Simulation summary

## orthorhombic Pb₃HfTi₂O₉ [Cmmm, No. 65], P = 6 GPa
r²SCAN results
volume: 12.5 Å³ per atom

## ZrVH3 [Cmcm], on the lattice of ZrCoH3
GGA-PBEsol results
density of states within about 0.2 eV of the Fermi level: 0.538 states/eV per atom

## tetragonal Pb₂ZrTiO₆ (PZT 50/50) [I4mm, No. 107]
HSE results
calculated band gap: 3.41 eV

## trigonal WMoSTe₃ [P3m1, No. 156], [112̄0], [0001] shear strain component = +1.2%
rVV10 results
remark: without LO-TO splitting
highest zone-center phonon frequency: 360 cm⁻¹